Computed values

1. AlN (aluminum nitride), defect pair of scandium on the aluminum site and yttrium on the aluminum site (Sc_{Al}–Y_{Al}), charge -1, spin 1/2, about C1 symmetry, nucleus: Al with 4 N at 1.83 to 1.91 Å, 3.13 Å from the atom with the most spin: hybrid DFT (HSE06) (remark: the isotropic part lacks core polarization) isotropic ²⁷Al hyperfine coupling a 19.7 MHz, axial ²⁷Al hyperfine coupling b (A∥ = a + 2b) 0.90 MHz